First-principles data

At the r2SCAN+rVV10 level, orthorhombic Li1 Sb2 Sr1 in Pnma, No. 62 shows a theoretical density of 4.92 g cm⁻³, a ΔE vs. competing phases of 84 meV/atom, an energy of cohesion of 3.07 eV per atom and a density of states at the Fermi level of 0.27 per eV per atom.

According to r2SCAN+rVV10, tetragonal C4 Mo1 Ta4 in I4/m, No. 87 has a theoretical density of 13.53 g cm⁻³, a ΔE vs. competing phases of -9 meV/atom, an energy of cohesion of 8.40 eV per atom and a density of states at the Fermi level of 0.23 per eV per atom.

According to r2SCAN+rVV10, trigonal Bi1 O6 Sc1 Te1 in P-31c, No. 163 has a theoretical density of 6.58 g cm⁻³, a ΔE vs. competing phases of 35 meV/atom and an energy of cohesion of 4.95 eV per atom.

At the r2SCAN meta-GGA level, hexagonal Ni6 Ti1 W1 in P-6m2, No. 187 shows a theoretical density of 10.56 g cm⁻³, a ΔE vs. competing phases of 23 meV/atom, an energy of cohesion of 5.30 eV per atom and a density of states at the Fermi level of 0.40 per eV per atom.